{"formula": "PtAl2", "sg": "Fm-3m", "case": "Ca migration by the vacancy mechanism, on Al's site, paired with a vacancy of Al, rich limits set by the pure elements or spontaneous vacancies, ignoring other compounds", "xc": "PBEsol on r2SCAN geometries", "remark": "the same calculation in r2SCAN missed its lab check; diffusion in real samples may be far faster", "activation energy of diffusion with equilibrium vacancies (Pt-rich) [eV]": 1.54, "activation energy of diffusion with equilibrium vacancies (Al-rich) [eV]": 2.84}
{"formula": "penetration of atomic oxygen into the scandium-terminated (010) surface of ScSi", "case": "axes c < a < b, the most weakly bound atom of an adsorbed layer of 5.2 O atoms/nm² (3 per cell), with the others left on the surface, from its most stable site up to 2.15 Å deep to that 2.15 to 4.3 Å deep", "xc": "r2SCAN+rVV10 on rescaled rev-vdW-DF2 geometries", "remark": "not checked against measurements; the saddle leads to a state with a displaced host atom", "overall barrier (without zero-point energy) [eV]": 0.98}
{"formula": "β-Si₃N₄(101̄0) termination carrying 4.5 NH₂ + 4.5 NH per nm²", "case": "Cl atom (bonded to Si; one of 4 alike) of intact adsorbed SiCl4, adsorbed at a surface density of 0.76 × 10¹⁴ per cm²", "xc": "r2SCAN ΔSCF on r2SCAN+rVV10 geometries", "remark": "not checked against measurements", "core-level Cl 2p3/2 binding-energy shift (relative to Cl bonded to Si in gaseous SiCl4) [eV]": -4.27, "initial-state part of the Cl 2p3/2 shift (relative to Cl bonded to Si in gaseous SiCl4) [eV]": -3.13, "final-state (screening) part of the Cl 2p3/2 shift (relative to Cl bonded to Si in gaseous SiCl4) [eV]": -1.14}
{"formula": "gas-phase dissociative electron attachment e⁻ + AsH(NEtMe)2 → AsH(NEtMe)⁻ + NEtMe", "xc": "PBE0-D3(BJ)//ωB97X-D3(BJ)", "remark": "not checked against measurements", "thermochemical threshold energy at 0 K [eV]": 1.30}
{"formula": "near-interfacial V_O defect with one S atom added, a-Al₂O₃ on a-InGa₃Zn₂O₈", "case": "0.7 Å into the a-Al₂O₃ from interface 1", "xc": "DFT-HSE06", "remark": "one site in one model; one charge is only metastable; the passivant doesn't stay bonded at the defect; includes a wider rearrangement of the stack; an unsure charge correction; its depth differs with its charge; this method missed its lab check", "transition level above valence band of amorphous InGa3Zn2O8 (+6/+5) [eV]": 2.97}
{"formula": "interstitial O near the interface of SiO2 on Si(111)", "case": "0.6 Å into the Si from interface 1, bonded to 2 Si at charge 0, bonded to 2 Si at charge -2", "xc": "DFT-r2SCAN", "remark": "one site in one model; one charge is only metastable; its rebonding leaves an atom further out short of a bond; the same calculation in HSE06 missed its lab check", "transition level above valence band of Si (0/-1) [eV]": 3.20}
{"formula": "aqueous redox couple [TiCl(OH)₄]⁻/[TiCl(OH)₃(H₂O)₂]⁻, written as [TiCl(OH)₄]⁻ + H₂O + H⁺ + e⁻ ⇌ [TiCl(OH)₃(H₂O)₂]⁻", "xc": "ωB97M-V/C-PCM//B3LYP-D4 with no outer waters", "remark": "the same calculation in ωB97M-V/SMD missed its lab check", "standard reduction potential vs SHE [V]": -0.62}
{"formula": "polar orthorhombic HfO₂", "sg": "No. 29", "case": "carbon substituting for oxygen paired with lanthanum substituting for hafnium, charge 0, spin 1/2, on the O site with 4 Hf at a mean 2.18 Å, about C1 symmetry, nucleus: La with 7 O at 2.28 to 2.77 Å and 1 C at 2.58 Å, part of the defect, 2.58 Å from the atom with the most spin", "xc": "DD-PBE0 on HSE06 geometries", "remark": "the electron may be partly the host's own", "net spin on the atom (in its Voronoi cell) [electrons]": 0.017}
{"formula": "3C-SiC", "sg": "No. 216", "case": "copper substituting for silicon, 3C polytype, charge -1, spin 1, about C3v symmetry, nucleus: Si with 4 C at 1.86 to 1.90 Å, 3.06 Å from the atom with the most spin, mean of 6 alike", "xc": "r2SCAN on HSE06 geometries", "net spin on the atom (in its Voronoi cell) [electrons]": 0.012}
{"formula": "the reaction Cu(Cp)* → Cu* + (Cp)* on Al/Cu-terminated η2-CuAl(001) (axes b < c < a)", "xc": "rev-vdW-DF2", "remark": "this method missed its lab check", "activation barrier from the adsorbed reactant [eV]": 0.45}
{"formula": "Ti substituting for Si near the interface between Si₄O₅N₂ and Si(001)", "case": "a-Si₄O₅N₂ side, 1.5 Å from interface 2, local coordination 1 N + 3 O", "xc": "DFT-r2SCAN", "remark": "one site in one model; shallow levels aren't counted", "stable charge across the gap of Si [e]": 0.00}
{"formula": "C₂H₅ on EtCp-precovered Mo(110) (2.3 EtCp/nm²)", "case": "slab area 1.75 × 10⁻¹⁴ cm² per cell", "xc": "rev-vdW-DF2", "net Bader charge on the adsorbate [e]": -0.54, "work function change on adsorption [eV]": -0.02, "highest harmonic wavenumber of the adsorbate [cm-1]": 3008}
{"formula": "low-cristobalite SiO₂(101) (single-silanol coverage: 4.9 nm⁻²)", "case": "band of the O-H stretch of weakly hydrogen-bonded OH bonded to Si (the 2nd highest in wavenumber of 3 such; one mode per cell) at the reacting site after the step Hf-O-H* + HfCl4 → Hf-O-HfCl3* + HCl (earlier: HfCl4 binds at O-H and loses Cl as HCl, then H2O replaces the grafted group's Cl with OH, releasing HCl (three times)), computational cell 1.6 nm² in area", "xc": "rev-vdW-DF2", "remark": "the product may have lower forms", "mean length of the stretching bonds [Å]": 0.979}
{"formula": "H interstitial in amorphous In-Si-O (In:Si = 5:1)", "xc": "DFT-r2SCAN", "remark": "a learned potential made the glass; not checked against measurements", "standard deviation over sites of the lowest single-hop barrier (charge +1, the proton moves to another O) [eV]": 0.28}
{"formula": "wurtzite GaN (101̄0) slab model (space group P63mc, 6 cation layers, no substrate)", "case": "bare 2×1 supercell of 33 Å² with 1 Sc substituting for Ga, dopants in cation layer 2 from the surface", "xc": "one-shot HSE06 on r2SCAN+rVV10 orbitals and geometries", "remark": "not checked against measurements; the k-mesh can miss a band edge", "ionisation energy (face near the dopants) [eV]": 6.30, "ionisation energy (far face) [eV]": 6.52, "electron affinity (face near the dopants) [eV]": 3.40, "electron affinity (far face) [eV]": 3.62, "calculated band gap (counting any surface states) [eV]": 2.90}
{"formula": "zinc-blende ZnSe", "sg": "No. 216", "case": "zinc divacancy, most stable geometry for each charge state", "xc": "DFT-HSE06", "remark": "the pair may not be bound; not checked against measurements", "transition level above valence band (-2/-3) [eV]": 1.61, "pressure coefficient of the transition level's height above the valence band (-2/-3) [meV/GPa]": -34, "pressure coefficient of the transition level's depth below the conduction band (-2/-3) [meV/GPa]": 107}
{"formula": "hydroxyl-covered hexagonal La₂O₃(0001) bearing 10.0 OH groups per square nanometer", "case": "surface O atom (bonded to H and 2 La; accepting an H bond from O, donating an H bond to O; 0.4 Å below the adsorbate-free surface's top heavy atom) beside the adsorbed product of the step OH* + H2O2 → OOH* + H2O, adsorbed at a surface density of 0.83 × 10¹⁴ per cm²", "xc": "r2SCAN ΔSCF on r2SCAN+rVV10 geometries", "remark": "its lab check passed, but had no case like this; one of several forms of this termination; the surface is metastable, as it has a lower form; the substrate's O line converged slowly; the product may have lower forms", "initial-state part of the O 1s shift (relative to the substrate's own line) [eV]": 1.02}
{"formula": "Si(100)-(2×1), with one OH and one H on each dimer, and every OH on the same side of the row", "case": "band of the rock of CH3 bonded to C (mixed with the C-C stretch of CH3 bonded to C; N-C stretch of CH2 bonded to C and N; the 2nd highest in wavenumber of 3 such; one mode per cell) at the reacting site after the step O-H* + Hf(NEtMe)4 → O-Hf(NEtMe)3* + HNEtMe, 1.2 nm² cell", "xc": "r2SCAN+rVV10", "remark": "the product may have lower forms", "share of the named motion in the band [%]": 21}
{"formula": "C dangling bond (backed by three Si) with added OH near the interface of Al2O3 on 4H-SiC(0001)", "case": "4H-SiC(0001̄) C-face/Al₂O₃, interface no. 2, 1.0 Å on the semiconductor side", "xc": "HISS", "remark": "one site in one model; the site was built around H, so may be tight; a lower structure may be missing; includes a wider rearrangement of the stack; involves a charge that breaks a bond of the interface's own; its depth differs with its charge; not checked against measurements", "binding energy (positive if bound) relative to a free OH radical (charge -1 before and after) [eV]": 2.96, "binding energy (positive if bound) relative to a free OH radical (Fermi level at mid-gap of 4H-SiC) [eV]": 4.43}
{"formula": "low-density amorphous structure of InGaZnO₄ at 5.53 grams per cubic centimetre", "case": "H atom (neighbours In at 1.78 Å (which has 3 O); nearest O at 2.73 and 2.77 Å) at an O vacancy with one H 2.6 Å away (charge 0; as H on metal; the missing O was bonded to 4 In; the metals nearest to the vacant site are In at 2.1 Å, In at 2.2 Å, In at 2.6 Å, In at 2.7 Å and Ga at 3.6 Å)", "xc": "LAK on r2SCAN geometries", "remark": "not checked against measurements; a learned potential made the glass; this form is never the stable one in HSE06", "isotropic ¹H hyperfine coupling [MHz]": 62.9, "principal ¹H hyperfine value (smallest in size) [MHz]": 61.5, "principal ¹H hyperfine value (middle in size) [MHz]": 62.4, "principal ¹H hyperfine value (largest in size) [MHz]": 64.8}
{"formula": "O vacancy with added SH near the a-SiO₂/a-InGaZnO₄ interface", "case": "1.3 Å into the a-InGaZnO₄ from interface 1", "xc": "DFT-HSE06", "remark": "one site in one model; the passivant doesn't stay bonded at the defect", "net spin moment (charge state +5) [μB]": 0.00}
{"formula": "orthorhombic NiSi", "sg": "No. 62", "case": "chromium interstitial", "xc": "optB86b-vdW on r2SCAN geometries", "remark": "not checked against measurements; it pushes an atom of Ni off its site", "solution energy (against bulk Cr) [eV]": 1.80}
{"formula": "dissociation of adsorbed NiCl into adsorbed Ni and Cl on Al-terminated NiAl(100)", "xc": "rev-vdW-DF2", "remark": "this method missed its lab check", "activation barrier from the adsorbed reactant [eV]": 0.32}
{"formula": "a-InZnO (In:Zn = 2:1)", "case": "O atom (neighbours In at 2.06 Å (which has 5 O), In at 2.18 Å (6 O), In at 2.19 Å (5 O), In at 2.25 Å (5 O); 2.39 Å from the defect) at an O vacancy holding two H (charge 0; as two H on metals; the missing O was bonded to 4 In; nearest metals In at 1.9 Å, In at 2.1 Å, In at 2.4 Å, In at 2.6 Å and In at 3.4 Å)", "xc": "r2SCAN ΔSCF", "remark": "not checked against measurements; a learned potential made the glass", "core-level O 1s binding-energy shift (relative to its element's mean in the defect-free film) [eV]": 0.31}
{"formula": "bare RuO2(110)", "case": "ordered monolayer of the phosphonic acid C8H19O3P (R-PO(OH)2 → RPO3H* + H*, R = octyl, H* on a surface anion), 5.1 molecules per nm², 2 per cell", "xc": "BEEF-vdW on rev-vdW-DF2 geometries", "remark": "not checked against measurements; r2SCAN+rVV10's magnetism here may be an artefact", "work function of the uncoated surface [eV]": 5.78}
{"formula": "Zn ad-cluster of 6 atoms on Ti(0001)", "case": "not reacted with the substrate", "xc": "RPBE", "remark": "the same calculation in r2SCAN+rVV10 missed its lab check; a larger cell may hold a lower, longer shape; the slab's magnetism may be an artefact", "energy of the heaped or upright form less the flat-lying form [eV]": 0.65}
{"formula": "ferroelectric t-PbTiO₃(001) (P4mm) between (001)-oriented rhodium plates with no voltage across them", "case": "16 cation layers, TiO₂ below, PbO above, fcc Rh lattice-matched to the film, abrupt interfaces, monodomain", "xc": "PBEsol on r2SCAN+rVV10 geometries", "remark": "not checked against measurements; carriers spilled into the film in r2SCAN+rVV10, so barriers and fields reflect a pinned band edge, not the interface; such voltages were far off in lab checks, mostly with the wrong sign", "built-in voltage (top electron barrier minus bottom, at zero displacement field) [V]": 0.69}
{"formula": "the reaction HfH(NH2)* → Hf(NH2)* + H* on Hf/N-terminated HfN(100)", "xc": "rev-vdW-DF2", "Hf-H distance in the transition state (breaking bond) [Å]": 3.42, "magnitude of the transition state's imaginary frequency (rigid slab) [cm-1]": 305, "net Bader charge on the adsorbate in the transition state [e]": -0.46, "zero-point correction to the forward barrier [eV]": -0.06}
{"formula": "an extra Ni atom in amorphous Ta2O5", "case": "charge 0, mean over cells' lowest sites", "xc": "r2SCAN+rVV10 on r2SCAN geometries", "remark": "not checked against measurements; a learned potential made the glass", "solution energy (against bulk Ni) [eV]": 1.39, "solution energy (against a free Ni atom) [eV]": -3.46}
{"formula": "non-crystalline In–Ga–Zn oxide with [In]:[Ga]:[Zn] = 4:1:1", "case": "O atom (bonded to 2 In and 1 Ga; to 3 In and 1 Ga without the defect; 2.63 Å from the defect) at interstitial H (charge -1; as a hydroxyl; nearest metals In at 2.6 Å, In at 2.7 Å, In at 2.8 Å, Zn at 3.2 Å and In at 3.2 Å)", "xc": "LAK on r2SCAN geometries", "remark": "such values missed their lab check; a learned potential made the glass; it may ionize in a larger cell; metals trap two of the electrons, and in HSE06 such forms are almost never as stable as charge +1", "quadrupole coupling C_Q of ¹⁷O [MHz]": 3.97}
{"formula": "aqueous acid hydrolysis (H₃O⁺) of the Si-O bond joining Si(OH)₃ and OSi(CH₃)₃ in a silylated-oxide or low-k-film cluster model", "case": "extra explicit waters: 3, etchant: 1 M, mechanism: associative", "xc": "ωB97M-V/SMD//B3LYP-D4", "remark": "this method missed its lab check; probably too high, as the hydronium must stay beside the bond", "electronic energy of the reactant complex relative to the separated reactants [kJ/mol]": -47.0, "electronic energy of the first transition state relative to the separated reactants (Si-O forms and 2 H transfers) [kJ/mol]": 13.3, "electronic energy of the intermediate relative to the separated reactants (adduct) [kJ/mol]": 3.7, "electronic energy of the second transition state relative to the separated reactants (Si-O breaks and H transfer) [kJ/mol]": 19.3, "electronic energy of the product complex relative to the separated reactants [kJ/mol]": -25.4}
{"formula": "vapor-phase protonolysis (η⁵-C5H5)Ta(CO)4 + HCl → TaCl(CO)₄ + CpH", "xc": "ωB97X-D3(BJ)", "Ta-C distance (reacting bond in the first reactant) [Å]": 2.39, "Ta-C Mayer bond order (reacting bond in the first reactant)": 1.89, "Hirshfeld charge on the Ta in the first reactant [e]": 0.17, "H-Cl distance (reacting bond in the second reactant) [Å]": 1.28, "H-Cl Mayer bond order (reacting bond in the second reactant)": 0.99}